compound; space group; system; theory; remark; mean nearest-neighbor separation [angstrom]; vertical distance between the film's topmost and bottommost nuclei [angstrom]; separation of the closest pair of atoms [angstrom]
Cr2GaN; R3m; (11-20) surface, 8.5 Å film; PBEsol; doubtful; 2.046; 7.255; 1.816
RuB; Immm; (010) face, 4.9 Å film; r2SCAN; -; 1.912; 3.974; 1.746
NiAuSn4; P21/c; (001) face, 13.2 Å film; r2SCAN; -; 2.622; 10.87; 2.501
MoFe2B4; Immm; (001) face, 6.3 Å film; PBEsol; -; 1.942; 4.561; 1.796